Calculated properties

Calculations on Cu1 Pt2 W1 (Pmmm) with r2SCAN yield a mean density of states in a window of roughly ±0.2 eV centred on E_F of 0.625 states/eV per atom, a mean magnitude of the group velocity on the Fermi surface of 5.119 10⁵ m/s, a Drude ħω_p (rms average over x, y and z) of 6.177 eV and a direction-averaged resistivity scaling figure of merit (ρ_0λ) of 8.098 10⁻¹⁶ Ω m².

With PBEsol, we obtain for Al4 As1 Bi2 Sb1 (P2/m) (at 1 GPa) a mean density of states in a window of roughly ±0.2 eV centred on E_F of 0.429 states/eV per atom.

With OFR2, we obtain for Cu3 Ta1 (Pm-3m) (on the lattice of TaCo3) a mean density of states in a window of roughly ±0.2 eV centred on E_F of 1.344 states/eV per atom and a mean magnitude of the group velocity on the Fermi surface of 2.532 10⁵ m/s.

With PBEsol, we obtain for D022 VNi3 (-0.75% biaxial strain in the (001) plane) a mean density of states in a window of roughly ±0.2 eV centred on E_F of 0.669 states/eV per atom, a mean magnitude of the group velocity on the Fermi surface of 2.748 10⁵ m/s, a strain energy E_s of 1.381 meV per atom and a ⟨σ_∥⟩ (tension positive) of -2.681 GPa.

Calculations on Co2 Hf1 Si2 (I4/mmm) with PBEsol yield a mean density of states in a window of roughly ±0.2 eV centred on E_F of 0.506 states/eV per atom.

With r2SCAN, we obtain for D019 AlZr3 a mean density of states in a window of roughly ±0.2 eV centred on E_F of 0.810 states/eV per atom.

Calculations on Fe1 Nb1 Ti2 V2 (C2/m) (-3% biaxial strain in the (100) plane) with PBEsol (remark: doubtful: the average over energy may be far from the value at the Fermi level itself, and can even change the other way) yield a mean density of states in a window of roughly ±0.2 eV centred on E_F of 0.849 states/eV per atom.

With HSE06, we obtain for YAuF6 (R-3) a mean density of states in a window of roughly ±0.2 eV centred on E_F of 0.850 states/eV per atom.